Calculated properties

compound, symmetry, system, method, remark, ΔE relative to the P4/mmm ordered structure (33% unlike pairs) [meV/atom]
Ba1 Hf2 O6 Sr1, P4/mmm, "P4/mmm site ordering, fraction of unlike pairs = 67%", PBE, -, 1.907
Co1 Hf2 Mn1, I4/mmm, -, RPBE, doubtful: it includes the strain energy of another functional's geometry, 15.06
Ag1 Au1 Mg6, I4/mmm, -, PBE+D4, doubtful: it includes the strain energy of another functional's geometry, 2.816
Al2 Co1 Ru1, I4mm, -, PBE, doubtful: it includes the strain energy of another functional's geometry, -8.286
K1 La1 O6 Ti2, Fm-3m, -, LDA, -, 51.84
Ba2 Fe1 Nb1 O6, P4/mmm, "P4/mmm site ordering, fraction of unlike pairs = 67%", SevenNet-l3i5 (machine-learned potential), -, -7.730
Hf2 Rh1 V1, I41/amd, -, RPBE, doubtful: it includes the strain energy of another functional's geometry, 5.395